Simulation summary

Crystal, Space group, Functional, V/N [Å3/atom]
rhombohedral CdAl2SiO6, R3, GGA-PBEsol, 9.5